{"formula": "Ge2NBr", "sg": "Pmn21", "xc": "r2SCAN", "remark": "doubtful: it includes the strain energy of another functional's geometry", "formation energy [eV/atom]": -0.03}
{"formula": "ordered CrCl1.5Br1.5", "sg": "#146", "case": "sheet, 1L nanosheet", "xc": "MS2", "largest spin moment on one atom [μB]": 2.897}
{"formula": "CSi3", "sg": "#160", "xc": "PBE", "density of states within about 0.2 eV of the Fermi level [states/eV per atom]": 0.227, "mean Fermi velocity [10⁵ m/s]": 8.108}
{"formula": "GaInO6Sc2", "sg": "#146", "xc": "HSE06", "theoretical widest gap near the Fermi level [eV]": 5.003, "theoretical gap between filled and empty levels [eV]": 5.003}